r2SCAN + Landauer transport predicts that Ni at the Σ11 (113)[1-10] symmetric tilt grain boundary in bcc Mo (substituting for Mo, 1.01 solute atoms per nm²) (remark: this method missed its lab check on pure metals' clean boundaries; may not be converged) has a solute-induced increase in specific grain boundary resistance of 0.046 fΩ m², an area-normalized resistance of 0.903 fΩ m², a mean electron reflectance of 52.4 % and a Landauer conductance per unit area of 0.5801 ×10¹⁵ S/m².
HSE06 hybrid DFT gives Ga on the P site (Ga_{P}) in cubic GaP (charge -1, spin 1/2, about Cs symmetry, nucleus: Ga with 4 Ga at 2.35 to 2.52 Å, part of the defect and with the most spin) an atomic spin population (Voronoi partitioning) of 0.264 electrons, a N_s↑ − N_s↓ in the atom's PAW sphere of 0.001 electrons, a spin-up minus spin-down p occupation in the atom's PAW sphere of 0.225 electrons and a N_d↑ − N_d↓ in the atom's PAW sphere of 0.014 electrons.
r2SCAN+rVV10 gives the band of the Hf-O stretch of OH bonded to Hf (the highest in wavenumber of 3 such; one mode per cell) at the reacting site after the step O-Hf(C5H5)(OH)2* + H2O → O-Hf(OH)3* + CpH (earlier: HfCp(NMe2)3 binds at O-H and loses NMe2 as HNMe2, then H2O replaces the grafted group's NMe2 with OH, releasing HNMe2 (twice)) on α-cristobalite SiO2(101) with 4.9 single silanols per nm² (1.6 nm² cell) (remark: such values missed their lab check in r2SCAN+rVV10; the product may have lower forms; less sure, as it couples to atoms that were held) a harmonic wavenumber of 707 cm^-1 and a harmonic wavenumber with deuterium substituted for hydrogen of 687 cm^-1.
GGA-PBEsol gives a single Co adatom on Mn-substituted Al(111) (Mn in 1/4 of the top layer) (remark: the same calculation in r2SCAN+rVV10 missed its lab check on metal adatoms; functionals disagree on its spin; the added element's arrangement is assumed; one such structure, met by chance) an adsorption energy vs. the gas-phase atom in the incorporated or restructured geometry of -6.063 eV.
r2SCAN meta-GGA gives ZnTe [F-43m] (in tension along [111], other stresses relaxed) (remark: not checked against measurements) an ε_eng at peak tensile stress of 13.5 %.
rev-vdW-DF2 gives an ordered monolayer of the amine C4H11N (R-NH2 → RNH2*, R = butyl) on bare β-Mo2N-type tetragonal W2N(001) (packing density 3.64 molecules/nm², 2 per supercell) (remark: this kind of calculation missed its lab check) a molecular layer thickness, taken as the vertical distance from the uncoated surface's top atom to the layer's top atom, H not counted of 5.5 Å.
r2SCAN meta-GGA predicts that an O atom (bonded to 2 In and 1 Zn; to 2 In and 2 Zn without the defect; 3.37 Å from the defect) at an O vacancy (charge 0; the missing O was bonded to 2 In and 2 Zn; nearest metals Zn at 1.5 Å, In at 1.9 Å, In at 2.3 Å, Zn at 2.3 Å and Zn at 3.5 Å) in amorphous In-Ga-Zn oxide (In:Ga:Zn = 3:1:1) (remark: such values missed their lab check; a learned potential made the glass; it may ionize in a larger cell; the sign means little, as η is near 1) has an oxygen-17 quadrupolar coupling C_Q of -3.29 MHz and an EFG asymmetry parameter η of 0.91.
HSE06 hybrid DFT gives Lu on Hf's site next to Lu on Hf's site in monoclinic HfO2 [P21/c] (net spin 1 μB at charge +1 and 0 μB at charge 0) (remark: the host also self-traps holes; such energies were too low in their lab check) an E_abs for hole photoemission to the valence band from q = +1 (vertical) of 1.75 eV.
r2SCAN+rVV10 gives B3-type ZnS with Cd at 41.7% cation-site occupancy (0 GPa, Zn28Cd20S48 quasirandom supercell, single configuration) a cell volume divided by the number of cation sites of 43.07 Å^3.
r2SCAN meta-GGA predicts that an O atom (neighbours Ga at 1.85 Å (which has 4 O), Ga at 1.90 Å (4 O), Ga at 1.91 Å (5 O); 2.31 Å from the defect) at an O vacancy with one H 2.1 Å away (charge -1; as H on metal; the missing O was bonded to 3 Ga; the metals nearest to the vacant site are Ga at 1.5 Å, Ga at 1.7 Å, Ga at 2.5 Å, Ga at 3.5 Å and Zn at 3.5 Å) in amorphous ternary oxide containing gallium and zinc in a mole ratio of 5 to 1 (remark: such values missed their lab check; a learned potential made the glass; metals trap two of the electrons) has an oxygen-17 quadrupolar coupling C_Q of 4.87 MHz and an EFG asymmetry parameter η of 0.08.
HSE06 hybrid DFT predicts that O on the N site paired with H at an interstitial site (O_{N}–H_{i}) in wurtzite GaN [P6_3mc, #186] (net magnetization 0 μB (q = +2), 1 μB (q = +1), metastable geometry for q = +2) (remark: one charge is never the lowest (negative U); the pair isn't bound at some charges; from an extrapolated curve; such barriers missed their lab check, and real ones can be far lower) has a ΔE_b for electron capture, q = +2 (classical, from potential energy curves along the configuration coordinate) of 0.10 eV, an electron capture barrier from Marcus theory (initial charge state +2) of 0.12 eV and a Marcus barrier height for hole trapping at the defect with charge +1 of 0.93 eV.
r2SCAN meta-GGA gives an In atom (neighbours O at 2.08, 2.09, 2.12, 2.20 and 2.33 Å; nearest metal Zn at 2.94 Å; 7.58 Å from the defect) at an O vacancy holding one H (charge 0; as H on metal; the missing O was bonded to 2 In and 2 Zn; nearest metals Zn at 1.7 Å, Zn at 1.8 Å, Ga at 2.7 Å, In at 2.7 Å and Ga at 3.3 Å) in amorphous InGaZnO4 generated with a cooling rate of 270 K/ps (remark: not checked against measurements; a learned potential made the glass; it may ionize in a larger cell; this method's Ga and In couplings were 30 to 70% too small in two measured radicals; the isotropic part lacks core polarization; this form is never the stable one in HSE06) an isotropic hyperfine parameter a for In-115 of 97.2 MHz, a principal value of A(¹¹⁵In) with the smallest magnitude of 96.1 MHz, a ¹¹⁵In A-tensor principal value (middle by absolute value) of 96.3 MHz and a ¹¹⁵In A-tensor principal value (largest by absolute value) of 99.1 MHz.